First-principles data

According to r2SCAN, a neutral As vacancy (site 4 of 5) in In8P3As5 [P3m1] (48-atom cell) has a mean outward shift of the defect site's first shell of neighbours of -0.357 Å and a largest shift of a host atom of 0.433 Å.